First-principles data

At the DFT (r2SCAN) level, a (100) slab of SrCd₂Ge₂ (#139) (8.9 Å film) shows a surface formation energy of 0.73 J/m². According to optPBE-vdW, a neutral vacancy on the Se sublattice (V(Se)) (site 4 of 4) in KCr₅Se₈ (#12) (28-atom cell) has a calculated ε(lowest unoccupied) − ε(highest occupied) of 0.000 eV. According to optB88-vdW, Ir incorporated on the Ge sublattice (Ir(Ge)) in argutite (germanium oxide) (1 in 8) has a ΔE_sub of 2.18 eV. At the r2SCAN+SOC level, Ge substituting for As in Ti4AuAsN2 (P-6m2) (1 in 4) shows a ΔE_sub of 0.73 eV. At the DFT (PBEsol) level, a (10-10) slab of NiPbF₆ (#148) (4.5 Å film) shows an electron affinity of 6.81 eV. According to MACE-MPA-0+D3(BJ) (machine-learned potential), Mg₃Zn₃SeO₅ (#155) (remark: doubtful: the cell and its end members may not have kept one structure) has a ΔE_mix vs. P-6m2 MgZnO₂ and P-6m2 MgZnSe₂ of 152.3 meV atom⁻¹. According to DFT (PBEsol), a (110) slab of MgNi₂Al (#225) (8.3 Å film) has a work function of 4.34 eV. At the DFT (r2SCAN) level, neutral N at an interstitial site (Nᵢ) in TaW (#2) (32-atom cell, W-rich) shows an E_f of -2.03 eV. According to r2SCAN+D3(BJ), yttrium monosilicide (YSi) (#63) has an atomic volume of 21.5 Å³ per atom. According to DFT (PBEsol), YScNi₂Zn (#44) has an electronic density of states near the Fermi level (within about 0.2 eV) of 0.669 states/eV per atom, a modulus of rigidity (Hill average) of 38.58 GPa, an isotropic Young's modulus in the Voigt–Reuss–Hill (VRH) scheme of 103.3 GPa, a Poisson's ratio (Hill) of 0.339, a polycrystalline longitudinal sound velocity of 4.989 km/s and a polycrystalline transverse sound velocity of 2.465 km/s. According to DFT (PBEsol), a (010) slab of RuPSe (#14) (5.9 Å film) has an ionization energy of 4.95 eV. According to DFT (PBEsol), Mn incorporated on the In sublattice (Mn(In)) in B1 indium monoarsenide (1 in 16) (remark: doubtful) has a ΔE_sub of 0.12 eV.